First-principles data

| Compound | Space group | Case | Functional | Result | measured |
|---|---|---|---|---|---|
| intermetallic Sc₂ZrIn | #139 | (100) surface, film 6.6 angstroms in thickness | DFT-LDA | near-Fermi-level density of states (DOS, window half-width ≈ 0.2 eV) 1.795 states/eV per atom | - |
| intermetallic TiNi₂Cu | #123 | neutral Ti on the Ni site, simulation box of 32 atoms | DFT (r2SCAN) | near-Fermi-level density of states (DOS, window half-width ≈ 0.4 eV) 0.523 states/eV per atom; spin polarization ratio near the Fermi energy 12.29 %; net spin magnetisation per cell 3.418 μ_B; largest single-site spin moment (m_max) 1.066 μ_B | - |
| lanthanum rhodium silver arsenide La₂Rh₄AgAs₃ | #115 | neutral vacancy on the Rh sublattice (site 2 of 3), 30-site supercell, all Δμ = 0 relative to the elemental phases | DFT (r2SCAN) | formation energy 1.47 eV | - |
| lithium niobium oxide LiNbO₃ | #6 | F on the O site (2-fold site), 1/18 substitution | DFT (r2SCAN) | computed maximum gap around the Fermi energy 2.347 eV; computed ε(lowest unoccupied) − ε(highest occupied) 0.000 eV | undoped LiNbO3 (R3c): optical gap 3.8 eV (single crystal, approximate, absorption edge at 330 nm) |